Calculated properties

- cesium hexafluorotitanate (Cs2TiF6) (P-3m1): GGA-PBE shear modulus (Hill average) 7.22 GPa, Young's modulus (Hill average) 19.06 GPa, elastic constant C11 37.29 GPa, elastic constant C12 15.77 GPa, elastic constant C13 9.78 GPa
- hexagonal molybdenum ditelluride: rev-vdW-DF2 shear modulus (Hill average) 30.98 GPa, Young's modulus (Hill average) 73.94 GPa, elastic constant C11 125.5 GPa, elastic constant C12 31.30 GPa, elastic constant C13 12.15 GPa
- TlAlBi2 (P4/mmm): PET-MAD-S 1.6 (machine-learned potential) shear modulus (Hill average) 8.33 GPa, Young's modulus (Hill average) 22.96 GPa, elastic constant C11 37.28 GPa, elastic constant C12 25.07 GPa, elastic constant C13 29.56 GPa, elastic constant C33 43.87 GPa
- NbTaNa2O6 (R3): MACE-MPA-0 (machine-learned potential) shear modulus (Hill average) 39.88 GPa, Young's modulus (Hill average) 101.7 GPa, elastic constant C11 186.5 GPa, elastic constant C12 82.44 GPa, elastic constant C13 24.23 GPa, elastic constant C33 99.15 GPa